First-principles data

Within PBEsol, a neutral missing Pt atom ($\mathrm{v_{Pt}}$) in Zr$_{2}$TiPtSi$_{4}$ in Pm (calculated in a cell of 32 atoms) is found to have a density of states within about 0.4 eV of the Fermi level of 0.511 states/eV per atom. Within AM05, Ti substituting for Pt in Pt2B in P63/mmc (1 in 16) is found to have a density of states within about 0.4 eV of the Fermi level of 0.511 states/eV per atom. Within HSE06, an In-on-Pd substitution ($\mathrm{In_{Pd}}$) (next to 10 Pd and 4 Te) in Pd$_{13}$Te$_{3}$ in Fd$\bar{3}$m (1 out of 26) is found to have a density of states within about 0.4 eV of the Fermi level of 0.417 states/eV per atom. A neutral Ni vacancy in NbNiSn in P63/mmc (36-atom cell) was studied in r²SCAN+rVV10, where its density of states within about 0.4 eV of the Fermi level equals 0.786 states/eV per atom. Within r2SCAN, a Cu-on-Zn substitution ($\mathrm{Cu_{Zn}}$) in CaZnGe in P6$_{3}$/mmc (1 out of 8) is found to have a density of states within about 0.4 eV of the Fermi level of 0.186 states/eV per atom. ordered Ga$_{0.5}$Al$_{0.5}$Sb in C222 was studied in rev-vdW-DF2, where its density of states within about 0.4 eV of the Fermi level equals 0.394 states/eV per atom. Within PBEsol, a Cd-on-Ca substitution ($\mathrm{Cd_{Ca}}$) in CaLaN$_{4}$ in C2 (1 out of 4) is found to have a density of states within about 0.4 eV of the Fermi level of 0.478 states/eV per atom. A Cu-on-Ir substitution ($\mathrm{Cu_{Ir}}$) in IrRh in R$\bar{3}$m (1 out of 16) was studied in r2SCAN, where its density of states within about 0.4 eV of the Fermi level equals 1.076 states/eV per atom. Y$_{2}$Ga$_{2}$S in C2/m was studied in LDA, where its density of states within about 0.4 eV of the Fermi level equals 0.244 states/eV per atom. Within SOGGA, Ta2Ru3Rh3 in Pm is found to have a density of states within about 0.4 eV of the Fermi level of 0.923 states/eV per atom and an energy of mixing from TaRh3 and TaRu3 in the P63/mmc structure of -0.934 meV/atom. The neutral Au self-interstitial ($\mathrm{Au_{i}}$) in AuSbTe$_{2}$ in Cmmm (calculated in a cell of 32 atoms) was studied in HSE06, where its density of states within about 0.4 eV of the Fermi level equals 0.381 states/eV per atom. Within r2SCAN, CaLa$_{3}$Fe$_{4}$O$_{12}$ in Pm is found to have a density of states within about 0.4 eV of the Fermi level of 0.225 states/eV per atom, a spin polarisation near the Fermi level of 0.73 % and a largest spin moment on one atom of 3.829 μB. Within PBEsol, a Ga-on-As substitution ($\mathrm{Ga_{As}}$) in Y$_{4}$SbAsSe$_{2}$ in P2/m (1 out of 4) is found to have a density of states within about 0.4 eV of the Fermi level of 0.331 states/eV per atom. A neutral Te vacancy (site 2 of 3) in HfZr2Se3Te3 in P3m1 (36-atom cell) was studied in rVV10, where its density of states within about 0.4 eV of the Fermi level equals 0.374 states/eV per atom. Within r²SCAN+rVV10, neutral Pt on the Co site ($\mathrm{Pt_{Co}}$) in NbCo$_{4}$Pt in F$\bar{4}$3m (calculated in a cell of 24 atoms) is found to have a density of states within about 0.4 eV of the Fermi level of 0.946 states/eV per atom, a spin polarisation near the Fermi level of -57.94 %, a net spin moment of the cell of 24.17 μB and a largest spin moment on one atom of 1.856 μB. An I-on-Se substitution ($\mathrm{I_{Se}}$) (site 4 of 7) in Hf$_{3}$Ta$_{2}$S$_{3}$Se$_{7}$ in P3m1 (1 out of 21) was studied in TASK, where its density of states within about 0.4 eV of the Fermi level equals 0.329 states/eV per atom. Within r²SCAN+D4+SOC, a Ga-on-Zn substitution ($\mathrm{Ga_{Zn}}$) in Au$_{3}$Zn in P$\bar{6}$m2 (1 out of 9) (remark: doubtful) is found to have a density of states within about 0.4 eV of the Fermi level of 0.348 states/eV per atom. Within r2SCAN, CaSc$_{4}$Se$_{5}$ in C2/m is found to have a density of states within about 0.4 eV of the Fermi level of 0.466 states/eV per atom. Within HSE06, Ti$_{3}$C$_{2}$Si MAX phase is found to have a density of states within about 0.4 eV of the Fermi level of 0.253 states/eV per atom. Within LDA, δ′-NbN in P63/mmc is found to have a density of states within about 0.4 eV of the Fermi level of 0.222 states/eV per atom. A neutral missing Ni atom ($\mathrm{v_{Ni}}$) in Mg$_{2}$Ni$_{3}$As in R$\bar{3}$m (calculated in a cell of 24 atoms) was studied in LDA, where its density of states within about 0.4 eV of the Fermi level equals 0.512 states/eV per atom. A neutral missing Cu atom ($\mathrm{v_{Cu}}$) in Ni$_{2}$CuIn in I$\bar{4}$m2 (calculated in a cell of 32 atoms) was studied in r2SCAN, where its density of states within about 0.4 eV of the Fermi level equals 0.780 states/eV per atom. ordered BaIrAl$_{3.5}$In$_{0.5}$ in P2/m was studied in HISS (remark: doubtful), where its density of states within about 0.4 eV of the Fermi level equals 0.247 states/eV per atom. Within r2SCAN, Ti$_{3}$Ta$_{4}$NbC$_{4}$ in P3m1 is found to have a density of states within about 0.4 eV of the Fermi level of 0.597 states/eV per atom. Within r2SCAN, a neutral missing Ti atom ($\mathrm{v_{Ti}}$) (site 2 of 3) in Ti$_{5}$TaN$_{6}$ in C2/m (calculated in a cell of 36 atoms) is found to have a density of states within about 0.4 eV of the Fermi level of 0.381 states/eV per atom. A Hg-on-Zn substitution ($\mathrm{Hg_{Zn}}$) in Ag$_{2}$ZnF$_{5}$ in Cc (1 out of 4) was studied in r2SCAN (remark: doubtful: the average over energy may be far from the value at the Fermi level itself, and can even change the other way), where its density of states within about 0.4 eV of the Fermi level equals 0.455 states/eV per atom. An Au substitutional ($\mathrm{Au_{Sb}}$) in rhombohedral Sb in R$\bar{3}$m (dopant: Au, 3.12%) was studied in r2SCAN, where its density of states within about 0.4 eV of the Fermi level equals 0.270 states/eV per atom. A Mo-on-Ti substitution ($\mathrm{Mo_{Ti}}$) (14-fold site) in Ti$_{10}$Sn$_{7}$ in P$\bar{3}$1m (1 out of 20) was studied in optB88-vdW, where its density of states within about 0.4 eV of the Fermi level equals 0.868 states/eV per atom. RhPdBi$_{4}$ in P4/mmm was studied in optB88-vdW, where its density of states within about 0.4 eV of the Fermi level equals 0.560 states/eV per atom. Within optB88-vdW, Hf$_{3}$GaN$_{2}$ in P6$_{3}$/mmc is found to have a density of states within about 0.4 eV of the Fermi level of 0.382 states/eV per atom. An As-on-S substitution ($\mathrm{As_{S}}$) (site 4 of 4) in ordered TaW$_{0.5}$Mo$_{0.5}$S$_{4}$ in Imm2 (1 out of 16) was studied in LDA, where its density of states within about 0.4 eV of the Fermi level equals 0.499 states/eV per atom. Within HSE06+D3(BJ), W$_{3}$ReSSe$_{7}$ in P1 (remark: doubtful: the cell's symmetry or starting geometry may have kept it from a lower structure) is found to have a density of states within about 0.4 eV of the Fermi level of 0.161 states/eV per atom.